EAM (force field) predicts that TaPt5 in Cmmm, no. 65 (at 2 GPa) (remark: without LO-TO splitting) has a top optical phonon of 163 cm⁻¹.
rVV10 predicts that SnSeS4 in P2/m, no. 10 (at 4 GPa) (remark: without LO-TO splitting) has a top optical phonon of 329 cm⁻¹.
r²SCAN predicts that ZrCuAl2 in P4/mmm, no. 123 (remark: without LO-TO splitting) has a top optical phonon of 354 cm⁻¹.
In experiments on C (diamond, Fd-3m), the highest zone-centre phonon is 1332 cm⁻¹ (single crystal, T2g, Raman). DFT-LDA predicts that rhombohedral graphite (C) in R-3m (remark: doubtful: it relaxed to a cell whose proportions differ from the given one's by over 8%; without LO-TO splitting) has a top optical phonon of 1619 cm⁻¹.